{"formula": "Ca2LaBiO6", "sg": "R-3", "xc": "AM05", "formation enthalpy [eV atom⁻¹]": -2.38}
{"formula": "Pb4SeTe3", "sg": "P4/mmm", "xc": "r²SCAN", "formation enthalpy [eV atom⁻¹]": -0.53}
{"formula": "ZrHf2Se4Te2", "sg": "P3m1", "xc": "r²SCAN+D3(BJ)", "formation enthalpy [eV atom⁻¹]": -1.37}
{"formula": "Be2HgZnS4", "sg": "Cm", "xc": "SevenNet-l3i5 (machine-learned potential)", "formation enthalpy [eV atom⁻¹]": -0.66}
{"formula": "CsO4Br", "sg": "F-43m", "xc": "PBEsol", "remark": "doubtful: two programs disagree under PBEsol", "formation enthalpy [eV atom⁻¹]": -0.50}
{"formula": "ZnSeSC2O6F6", "sg": "R3", "xc": "r²SCAN+D4", "remark": "doubtful: it includes the strain energy of another functional's geometry", "formation enthalpy [eV atom⁻¹]": -1.40}
{"formula": "PtCuGa4", "sg": "P4/mmm", "xc": "PBEsol", "formation enthalpy [eV atom⁻¹]": -0.35}
{"formula": "Ta3Li2", "sg": "I4/mmm", "xc": "PET-OMat-S (machine-learned potential)", "formation enthalpy [eV atom⁻¹]": 0.34}
{"formula": "TaMo2CrO6", "sg": "R3", "xc": "r²SCAN", "remark": "doubtful", "formation enthalpy [eV atom⁻¹]": -2.05}
{"formula": "Cu2Zn4AlSi", "sg": "P-6m2", "xc": "PBEsol", "formation enthalpy [eV atom⁻¹]": 0.04}
{"formula": "HfAuCoZn", "sg": "F-43m", "xc": "HSE06", "remark": "not the ground state", "formation enthalpy [eV atom⁻¹]": -0.46}
{"formula": "Ga3AlSbP2N", "sg": "Pmm2", "xc": "PBEsol", "formation enthalpy [eV atom⁻¹]": -0.31}
{"formula": "BaPtTe", "sg": "I41md", "xc": "r²SCAN+SOC", "formation enthalpy [eV atom⁻¹]": -1.24}
{"formula": "AlSc3Ru2", "sg": "P4/mmm", "xc": "PET-OMat-S (machine-learned potential)", "formation enthalpy [eV atom⁻¹]": -0.57}
{"formula": "Nb3WS8", "sg": "C2/m", "xc": "rVV10", "formation enthalpy [eV atom⁻¹]": -1.01}
{"formula": "Sc6O", "sg": "P-31m", "xc": "PBEsol", "formation enthalpy [eV atom⁻¹]": -0.87}
{"formula": "Sc4RuIr3", "sg": "I4/mmm", "xc": "PET-OMat-S (machine-learned potential)", "formation enthalpy [eV atom⁻¹]": -0.93}
{"formula": "CdZn2HgSe3Te", "sg": "Cm", "xc": "LAK", "remark": "doubtful: it includes the strain energy of another functional's geometry", "formation enthalpy [eV atom⁻¹]": -0.56}
{"formula": "NaPtPS4", "sg": "I4/mcm", "xc": "LDA", "remark": "doubtful: it includes the strain energy of another functional's geometry", "formation enthalpy [eV atom⁻¹]": -0.62}
{"formula": "LaTiNi2Zn", "sg": "I-4m2", "xc": "OFR2", "formation enthalpy [eV atom⁻¹]": -0.31}
{"formula": "W5TiN6", "sg": "P3m1", "xc": "r²SCAN", "formation enthalpy [eV atom⁻¹]": -0.36}
{"formula": "PdHgS2", "sg": "P3m1", "xc": "r²SCAN", "remark": "doubtful: it relaxed to a cell whose proportions differ from the given one's by over 8%", "formation enthalpy [eV atom⁻¹]": -0.19}
{"formula": "Sc2TiGaC", "sg": "P4/mmm", "xc": "LDA", "formation enthalpy [eV atom⁻¹]": -0.69}
{"formula": "Ba2YK5S6", "sg": "C2/m", "xc": "PBEsol", "formation enthalpy [eV atom⁻¹]": -1.44}